compound	symmetry	system	method	result	experimental value
Au2GeMoO6	P3, #143	-	r²SCAN	E_form -1.28 eV per atom	-
SrCuO2	Cmcm	-	r²SCAN	theoretical density 5.34 g cm⁻³; cohesive energy 4.78 eV per atom	density 5.32 g/cm³ (single crystal, X-ray density)
NiAl3Ge3	P-3m1	-	r²SCAN	average volume per atom 19.1 A^3/atom	-
Sb2SeBr	R-3m, #166	-	r²SCAN+D4	magnetic moment 0.00 μ_B/atom	-
CoZn2Si	P21, #4	-	r²SCAN	theoretical density 7.16 g cm⁻³; energy above the lowest-energy combination of other phases 52 meV atom⁻¹; cohesive energy 3.27 eV per atom; DOS at the Fermi level 0.24 per eV per atom	-
Zr2Fe	I4/mmm, #139	-	r²SCAN	calculated band gap 0.00 eV	Zr2Fe (C16, I4/mcm): band gap 0 eV (a metal, no gap)
SrNiC	C2/m, #12	-	r²SCAN	E_form -0.11 eV per atom	-
Ni5P4	P3m1, #156	(11-21) face, spin-restricted	r²SCAN	surface energy σ 0.85 J/m²	-
Mg3IrO6	R3	-	HSE06	calculated band gap 1.88 eV	-
CaSeO3	R3c	-	HSE06	calculated band gap 4.76 eV	-
CoNi2P	P63cm, #185	-	r²SCAN+rVV10	maximum local magnetic moment 1.26 Bohr magnetons; saturation magnetization 0.00 T; spin polarization ratio at the Fermi energy (absolute value) 0.00 %; energy advantage of parallel spin alignment over the best alternative arrangement -13 meV per magnetic atom	-
Zr5TiN2	Cmcm	-	r²SCAN	theoretical density 6.33 g cm⁻³; energy above the lowest-energy combination of other phases 23 meV atom⁻¹; cohesive energy 6.37 eV per atom; DOS at the Fermi level 0.56 per eV per atom	-